WTiO4 (Cmmm); PET-OMAD-S (machine-learned potential); mean atomic volume 10.7 Å3/atom
Sr3HfTi2O9 (P4/mmm), -1% biaxial strain in the (001) plane; SevenNet-l3i5 (machine-learned potential); mean atomic volume 12.8 Å3/atom
B6Sb (R-3m); PBEsol; mean atomic volume 10.2 Å3/atom
Ag6InSn (P4/mmm), -2% uniaxial strain along [001]; PBEsol; mean atomic volume 17.9 Å3/atom